Computed values

Compound; Symmetry; Case; Theory; Remark; Result
Cs4BaSr3Bi4; I-42m; -1.6% biaxial strain in the (001) plane; HSE06; -; "cell parameter a 8.174 Å; length of lattice vector c 18.34 Å; density 4.790 g cm⁻³; mean distance to the closest neighbouring atom 3.578 Å; minimum distance from Ba to its nearest neighbors 3.486 Å; maximum first-shell bond length around barium 3.486 Å"
Ni2CuSn; P63/mmc; -; r²SCAN; -; electronic DOS in a window of about ±0.2 eV centered on the Fermi energy 0.610 states/eV per atom
AuBO2; Fmmm; -; N12; -; cell volume per atom 13.9 Å³/atom
Ga4NAs2Sb; I-42m; -; r²SCAN; -; ΔH_f -0.30 eV atom⁻¹
Ra2SrHf2O7; I4/mmm; -; PBEsol; -; "single-crystal elastic constant C33 208.9 GPa; single-crystal elastic constant C44 44.12 GPa; ν (Hill average) 0.279; polycrystalline longitudinal sound velocity 4.930 km s⁻¹; aggregate shear-wave velocity V_S 2.728 km s⁻¹; Debye temperature from elastic constants 360.7 K"
Ag4SnSb; P4/mmm; -; rMS-RPBEl; doubtful; electronic DOS in a window of about ±0.2 eV centered on the Fermi energy 0.314 states/eV per atom
Si5C3Ge2; I-4m2; -0.8% biaxial strain in the (001) plane; r²SCAN; -; cell volume per atom 13.8 Å³/atom
Sc4Pd4AgAu3; Imm2; -; r²SCAN; -; mean Au–neighbor distance (10 nearest neighbors) 2.881 Å
Heusler Co2MnGa; Fm-3m; -1% biaxial strain in the (111) plane; r²SCAN; -; lowest zone-center optical phonon frequency (negative if imaginary) 232.3 cm⁻¹
InBNAs; R3m; -; MACE-MPA-0 (machine-learned potential); -; lowest zone-center optical phonon frequency (negative if imaginary) 21.42 cm⁻¹
SiSeH2; Cm; -; optB88-vdW; -; theoretical band gap E_g 2.02 eV
SiSe2O6; P21/c; -; r²SCAN; -; mean Si–neighbor distance (6 nearest neighbors) 1.784 Å
ordered In0.5Ga0.5Se0.5Te0.5; P3m1; -0.5% biaxial strain in the (0001) plane; MACE-MPA-0+D3(BJ) (machine-learned potential); -; lowest zone-center optical phonon frequency (negative if imaginary) 16.59 cm⁻¹
HfSi; Cmcm; -; LDA; doubtful; average Fermi velocity 5.224 10⁵ m/s
Na8SeS3; Pm-3m; -; PBEsol; -; cell volume per atom 23.5 Å³/atom
Ti5Si; R32; -; r²SCAN; -; "cell parameter a 5.033 Å; length of lattice vector c 13.27 Å; density 4.578 g cm⁻³; mean distance to the closest neighbouring atom 2.729 Å"